Calculated properties

HSE06-D3//r2SCAN+rVV10 run on MoCl5 adsorbate on a clean TiO2(101) substrate (anatase phase), coverage 0.86 per nm², intact (remark: not checked against measurements) finished: E_slab+ads − E_slab − E_ads,free = -2.40 eV
HSE06 on r2SCAN+rVV10 geometries run on polar orthorhombic (Pca21) HfO2 with Al on 12.5% of the cation sites and compensating vacancies on 3.12% of the O sites, stress-free, one quasi-random Hf28Al4O62 cell, uniform polarization reversal through the tetragonal structure (remark: not checked against measurements; a more distorted form of the stress-free polar phase is lower; the tetragonal structure is distorted; the reversed state isn't stable) finished: barrier toward the tetragonal phase = 14.6 meV per formula unit
r²SCAN run on wurtzite AlN with 25% Zn and 25% Hf on the cation sublattice, stress-free, one quasi-random Al24Zn12Hf12N48 cell (remark: not checked against measurements) finished: a-axis lattice constant = 3.281 Å, c-axis lattice parameter = 5.076 Å
r2SCAN+rVV10 run on zinc-blende InP (F-43m), Na on In's site finished: shortest Na–P separation, defect charge -1 = 2.63 Å, displacement of Na from the lattice site in charge state -1 = 0.37 Å, shortest Na–P separation, defect charge -2 = 2.58 Å, displacement of Na from the lattice site in charge state -2 = 0.07 Å
optB88-vdW//r2SCAN+rVV10 run on amorphous Si3N4 with 4.3 NH2 and 4.3 NH per nm², tetrakis(ethylmethylamido)hafnium adsorbed on a full inhibitor layer of butanal (bound by butanal → C4H8O*; 0.9 per nm²), 1.16 nm² cell (remark: not checked against measurements; crowded by its periodic images; one patch of a glass that a learned potential made; the slab has a lower form) finished: adsorption energy of the intact molecule, negative when bound = -1.68 eV
transition-state theory on r2SCAN-D4//PBE0-D3(BJ) run on the gas-phase reaction SnH3(OEt) → SnH4 + MeCHO (remark: not checked against measurements) finished: log10 of the HPL rate constant k∞ in s⁻¹ at 200 °C = -8.8, log10 of the HPL rate constant k∞ in s⁻¹ at 300 °C = -4.9, log10 of the HPL rate constant k∞ in s⁻¹ at 400 °C = -2.2
LDA run on antipolar orthorhombic (Pbca) HfO2 with Al on 12.5% of the cation sites and compensating vacancies on 3.12% of the O sites, with the dopants filling adjacent cation planes in turn, normal to the polar phase's b axis, stress-free, Hf28Al4O62 cell (remark: not checked against measurements) finished: E − E_Pca2_1 = 1.9 meV per formula unit
LAK on r2SCAN geometries run on a-InGaZnO (In:Ga:Zn = 5:1:6), O atom (bonded to 4 In; 2.71 Å from the defect) at an O vacancy holding one H (charge +1; as H on metal; the missing O was bonded to 3 In; nearest metals In at 2.1 Å, In at 2.3 Å, In at 2.6 Å, In at 2.9 Å and In at 3.3 Å) (remark: such values missed their lab check; a learned potential made the glass) finished: ¹⁷O C_Q = 2.21 MHz
HSE run on the Σ11 (113)[1-10] symmetric tilt grain boundary in rock-salt MgO (remark: not checked against measurements) finished: work of separation of the interface = 1.54 J/m^2
LAK on r2SCAN geometries run on a-InGaZnO4 (low density, 5.53 g/cc), O atom (of a hydroxyl; neighbours In at 2.13 Å (which has 4 O), In at 2.25 Å (6 O), In at 2.40 Å (6 O); H at 0.978 Å; 0.98 Å from the defect) at an O vacancy holding two H (charge +2; as one H on metal and a hydroxyl; the missing O was bonded to 2 In and 2 Zn; nearest metals In at 1.9 Å, In at 2.1 Å, Zn at 2.4 Å, Zn at 3.1 Å and Ga at 3.6 Å) (remark: such values missed their lab check; a learned potential made the glass) finished: ¹⁷O C_Q = -6.11 MHz, η (EFG) = 0.35
GGA-PBEsol run on CaAuBi (P6_3mc, No. 186), r2SCAN structure (remark: without dispersion, so weakly bound layers or chains may lie too far apart) finished: product of bulk resistivity and electron mean free path for current along a, with constant mean free path = 93.7 ×10⁻¹⁶ Ω m², (ρ₀λ)_c, constant mean free path = 154 ×10⁻¹⁶ Ω m², product of bulk resistivity and electron mean free path ρ_0λ (constant λ, conductivity averaged over directions) = 108 ×10⁻¹⁶ Ω m²
r²SCAN run on a-Ga-Zn-O (cation ratio Ga:Zn = 5:1), O atom (bonded to 3 Ga and 1 Zn; 2.99 Å from the defect) at interstitial H (charge -1; as a hydroxyl; nearest metals Ga at 2.4 Å, Ga at 2.4 Å, Zn at 2.9 Å, Ga at 2.9 Å and Ga at 3.3 Å) (remark: such values missed their lab check; a learned potential made the glass; metals trap two of the electrons, and in HSE06 such forms are almost never as stable as charge +1) finished: ¹⁷O C_Q = 2.61 MHz, η (EFG) = 0.36
PBEsol ΔSCF on r2SCAN+rVV10 geometries run on hydroxylated m-HfO2(-111) with terminal and bridging OH coverages of 2.3 and 2.3 nm⁻², surface Hf atom (bonded to 6 O, and to Br of the adsorbate; 1.7 Å below the adsorbate-free surface's top heavy atom; one of 2 alike) beside the adsorbed product of the step O-H* + HfBr4 → O-HfBr3* + HBr, coverage 0.76 per nm² (remark: its lab check passed, but had no case like this; its calibration, in a metal, may not carry over; the product may have lower forms; less sure for a transition metal in a compound) finished: Hf 4f7/2 BE (vs. E_vac of the adsorbate-free surface, one-point calibration to experiment) = 21.05 eV
rev-vdW-DF2 run on pseudomorphic W/Ta(110) (remark: the same calculation in r2SCAN+rVV10 missed its lab check on wetting) finished: energy change per atom on transferring metal from its unstrained bulk to monolayer 1 (negative when it wets) = 0.35 eV, energy per atom to add ML 2, referenced to strain-free bulk metal = 0.07 eV, energy per atom to add ML 3, referenced to strain-free bulk metal = 0.08 eV, excess surface energy of the monolayer-covered substrate over the bare substrate, bulk-metal reference = 0.73 J/m^2, cohesive energy per atom of the first monolayer on the substrate, including film–substrate bonding, vs. free atoms (positive = bound) = 8.38 eV, overlayer-to-subsurface energy difference per atom, E_sub − E_surf, for the first ML capped by one substrate layer = -0.38 eV
transition-state theory on optB88-vdW//r2SCAN+rVV10 run on amorphous WO3 with 4.1 OH per nm² (a model of tungsten's native oxide), reaction O-H* + HfCl4 → O-HfCl3* + HCl at a full inhibitor layer of (dimethylamino)trimethylsilane (bound by SiMe3(NMe2) + H* → SiC3H9* + C2H7N; 2.7 per nm²), less one molecule per cell,, 1.46 nm² cell, gas at 10 Pa (remark: not checked against measurements; from a constrained structure, not a true saddle; one patch of a glass that a learned potential made; with estimated vibrations) finished: common logarithm of the net per-site reaction rate in s⁻¹ at 150 °C, competition from other reactions ignored = -6.7, common logarithm of the net per-site reaction rate in s⁻¹ at 250 °C, competition from other reactions ignored = -5.3, common logarithm of the net per-site reaction rate in s⁻¹ at 350 °C, competition from other reactions ignored = -4.6
ωB97M-V//ωB97X-D3(BJ) run on SiH2Br⁺ → Br⁺ + SiH2 in the gas phase (remark: not checked against measurements) finished: ΔE_diss(0 K) = 6.87 eV